DFT results

Calculations on LaCu3Zn2 [Cmcm] with r2SCAN yield a shear modulus μ of 30 GPa and a Young's modulus of 81 GPa.

With r2SCAN, we obtain for the BaAl2Te2Se2(011) surface [Cccm] an ionisation energy of 5.94 eV.

With r2SCAN, we obtain for La5Al2 [Ibam] a volume per atom of 31.5 Å³ per atom.

With r2SCAN, we obtain for the Na2SnSe3(010) surface [P21/c] a surface energy of 0.20 J m⁻².

With r²SCAN+rVV10, we obtain for interstitial F in In4As3P [Pmm2] a ΔV_rel(F_i) of 2.2 Å^3 and a net spin moment change of the simulation cell after inserting one fluorine atom of 0.00 μ_B.

Calculations on MgAgAs-type LuPtSb with r2SCAN yield a shear modulus μ of 56 GPa and a Young's modulus of 145 GPa.

With r2SCAN, we obtain for Nb8Ni2PdSb4 [I-42m] a theoretical band gap of 0.00 eV.

With r2SCAN, we obtain for the (013) surface of Zr6ON2 [Pnnm] a work function of 3.40 eV.

With r2SCAN, we obtain for Na3B5O8S [P21/c] an energy of the self-trapped hole level above the valence band maximum of 2.26 eV and an EST(h⁺) of 0.88 eV.

Calculations on Li2CaGeO4 [I-42m] with DD-RSH-CAM yield a theoretical fundamental gap at the DD-RSH-CAM level of 8.20 eV.

With r2SCAN, we obtain for TiV2 [I4/mmm] an elongation of the crystal's equilibrium form of 1, a Wulff shape flatness of 1.03, a ⟨γ⟩_Wulff of 2.23 J m⁻², a 5 nm particle formation energy of 0.251 eV atom⁻¹ and a Wadell sphericity of the Wulff polyhedron of 0.96.

With RPBE, we obtain for the LaZn2(100) surface [Imma] (slab: large) a Cl adsorption energy (RPBE) of -2.28 eV, a RPBE Ead(OH) of -1.64 eV and an energy of adsorption of Cl minus that of OH using the Hammer–Hansen–Nørskov revised PBE (RPBE) functional of -0.638 eV.

Calculations on Bi31CrO32Se16 [Cmm2] with r2SCAN yield a theoretical band gap of 0.80 eV.

With r2SCAN, we obtain for the TaV2W2Si10(107) surface [I4/mmm] a surface energy of 2.29 J m⁻².

Calculations on the K2U3Te4O18(100) surface [P-1] with the study of adsorption in HSE06+D4 (starting from r²SCAN's structures) yield a HSE06-D4 adsorption energy of CO of -0.26 eV.

With r²SCAN, against HSE06's band edges, we obtain for Au on Hg's site in HgCd2O3 [R-3m] a min(ET − EV, EC − ET) for the deepest defect level of 0.30 eV.